When GB diffusion of C in the Σ5 (210)[001] symmetric tilt GB of fcc Ag is calculated with r2SCAN (remark: this method missed its lab check), the interstitial C migration energy along [001] is 0.31 eV and the interstitial C migration energy along [12̄0] is 0.41 eV.